Calculated properties

Calculations on Hf2SnSSe5 (P3m1) with PET-OMAD-S+D3(BJ) (machine-learned potential) yield a single-crystal elastic constant C44 of 17.89 GPa and a VRH Poisson's ratio of 0.237.